First-principles data

r²SCAN on HSE06 geometries predicts that C on O's site in wurtzite ZnO (P63mc) (charge +1, spin 3/2, about C3v symmetry, nucleus: Zn with 3 O at 1.93 to 1.94 Å and 1 C at 2.14 Å, 2.14 Å from the atom with the most spin, mean of 3 alike) (remark: this charge is never the stable one; the isotropic part lacks core polarization) has an isotropic hyperfine coupling constant of ⁶⁷Zn of -2.60 MHz and a ⁶⁷Zn anisotropic hyperfine constant b (A∥ = a + 2b) of 4.43 MHz.